nickel monoaluminide (NiAl) in Pm$\bar{3}$m, cubic, Mn_Al–O_Ni pair with O off-center, CsCl-type structure, 108-site supercell, pair separation 3.24 Å, ideal site separation 2.48 Å, 1 shared host neighbour(s), O coordinated by 4 Al and 1 Ni by DFT-r2SCAN -> d$_{min}$(O-Al) 1.98 Å, displacement of O from the ideal lattice site 1.17 Å